Simulation summary

crystal; space group; case; method; remark; result
rupture of the silicon–carbon bond of the low-k organosilicate model compound Si(OH)2F-CH3 by the NH2O⁻ anion in an aqueous medium; -; 3 extra explicit H2O, [etchant] = 1 M, associative pathway; ωB97M-V/C-PCM//B3LYP-D4; this method missed its lab check; "G_rel of the reactant complex (RC) at 25 °C, with the infinitely separated reactants set to zero -37.6 kJ/mol; relative Gibbs energy of TS1 (Si-O formation, 25 °C, separated reactants taken as zero) 8.5 kJ/mol; Gibbs free energy at 25 °C of adduct intermediate Int1 referenced to the infinitely separated reactants -20.9 kJ/mol; ΔG(TS2, Si–O formation + H transfer) vs. separated reactants at 25 °C 68.6 kJ/mol; G_rel of intermediate 2 (adduct, 25 °C, reference: reactants at infinite separation) 51.4 kJ/mol; Gibbs energy of the third transition state relative to the separated reactants (Si-C breaking and H transfer, 25 °C) 114.0 kJ/mol"
4H-SiC; P63mc; Ir_Si, 4H polytype, charge -1, spin 1, on the hexagonal site of Si, about Cs symmetry, nucleus: Si with 4 C at 1.85 to 1.90 Å, 3.11 Å from the atom with the most spin, mean of 2 alike; HSE06; the ground state is unsure; "spin density integrated over the atom's Voronoi cell 0.041 electrons; site-projected net spin of s character (PAW sphere) 0.003 electrons; p-projected spin magnetization within the atom's PAW sphere 0.003 electrons; d-orbital spin population in the atom's PAW sphere 0.009 electrons"
bare Rh(111); -; "band of the rock of CH3 bonded to C (mixed with the twist of CH2 bonded to C and Rh; the 4th highest in wavenumber of 4 such; one mode per cell) at the reacting site after the step ZnEt2 → ZnEt* + Et*, 1.0 nm² cell"; r2SCAN+rVV10; "not checked against measurements; the product may have lower forms"; out-of-plane IR intensity per cell 0.1 km/mol
elemental Fe in bulk form; Im-3m; etch reaction Fe(s) + 2 HCl(g) + 2 CO(g) → FeCl2(CO)2(g) + H2(g); RPBE//r2SCAN+rVV10; not checked against measurements; ΔE_overall per atom removed -0.90 eV
zinc-blende GaP; F-43m; Nb_Ga, ground-state structure at each charge state q; HSE06; "the spin is unsure; a charge isn't stable at this strain; not checked against measurements"; charge transition level ε(0/-1) relative to the VBM at +2% biaxial strain in the (001) plane, most favorable defect orientation 1.965 eV
CH3NCCH2 on the Al/Cu-terminated η2-CuAl(001) surface, with a the longest and b the shortest cell axis; -; -; detailed balance with unit sticking on r2SCAN+rVV10//rev-vdW-DF2; the same calculation in rev-vdW-DF2 missed its lab check on binding energies; "desorption rate constant at 200 °C, log10(k/s⁻¹) -10.9; desorption rate constant at 300 °C, log10(k/s⁻¹) -5.7; desorption rate constant at 400 °C, log10(k/s⁻¹) -2.0"
zinc-blende GaAs; F-43m; diffusion of interstitial beryllium, path: the lowest for long-range travel, charge +2; r²SCAN; -; activation barrier for hopping 0.74 eV
gaseous InH2(OiPr); -; name: dihydrido(isopropoxo)indium; G0W0@ωB97X-D3(BJ)//ωB97X-D3(BJ); not checked against measurements; "negative of the energy of occupied level 8 relative to vacuum, counted from the highest, degenerate levels grouped 14.1 eV; negative of the energy of occupied level 9 relative to vacuum, counted from the highest, degenerate levels grouped 14.5 eV; negative of the energy of occupied level 10 relative to vacuum, counted from the highest, degenerate levels grouped 15.1 eV; negative of the energy of occupied level 11 relative to vacuum, counted from the highest, degenerate levels grouped 16.3 eV; negative of the energy of occupied level 12 relative to vacuum, counted from the highest, degenerate levels grouped 18.8 eV; negative of the energy of occupied level 13 relative to vacuum, counted from the highest, degenerate levels grouped 22.2 eV"
Al3Sc; Pm-3m; randomly placed Cl atoms on Al sites, 5.8 per 100 lattice sites, or 8% of the Al sites; PBEsol; many defects may have changed form on relaxing; Fermi-level DOS per atom 0.40 states/(eV atom)
SrTiO3/SrZrO3 superlattice (perovskite structure, (001) orientation); -; 2 and 2 cation planes in turn, stress-free, space group Pmc21, pseudocubic axes a ≤ b, single domain at 0 K and fixed strain; r2SCAN+rVV10 with PBEsol's Born charges and ε∞; "this method missed its lab check; the cell is polar, so this may be a frozen ferroelectric's response; omits the quantum motion that keeps real SrTiO3 non-polar"; "isotropic average of the static dielectric tensor 40.5; out-of-plane static relative permittivity 49.8; static dielectric constant along a 35.8; b-axis static k value 35.8; static relative permittivity along the c axis 49.8"
bare monoclinic HfO2(001); -; "surface Hf atom (bonded to 5 O, and to O and F of the adsorbate; 1.2 Å below the adsorbate-free surface's top heavy atom) beside reacted hexafluoroacetylacetone (enol) (split into C5HF6O2 (on Hf and O) and H (on O)), coverage 0.95 per nm²"; PBEsol ΔSCF on r2SCAN+rVV10 geometries; "its lab check passed, but had no case like this; the surface is metastable, as it has a lower form; other products may be lower; less sure for a transition metal in a compound"; XPS chemical shift of Hf 4f7/2 from the substrate component 0.08 eV
hydroxylated α-Al2O3(0001), with 15.3 bridging OH per nm²; -; "C atom (in a molecule with no bond to the surface; bonded to 3 H and N; one of 6 alike) of intact adsorbed SiH(NMe2)3, coverage 0.73 per nm²"; r2SCAN on r2SCAN+rVV10 geometries; -; "ground-state q_Bader(C) 0.34 e; Bader charge of C with the core hole (hole charge included) -0.79 e; Bader electron gain ΔN of the adsorbate in response to core ionization (overestimates the transferred charge) 0.07; max–min spread in initial-state C 1s chemical shifts among like atoms 0.26 eV"